First-principles data

compound  symmetry  method  remark  formation enthalpy [eV per atom]
Mn2NiAgSb2  R3m  PET-OMat-S (machine-learned potential)  -  0.02
PdNiGe2  P2_1/m  DFT-PBEsol  -  -0.43
SrCaRu2O6  Amm2  rev-vdW-DF2  doubtful: it includes the strain energy of another functional's geometry  -2.01
TiMo2ReTe8  P-6m2  optB88-vdW  doubtful: it includes the strain energy of another functional's geometry  -0.22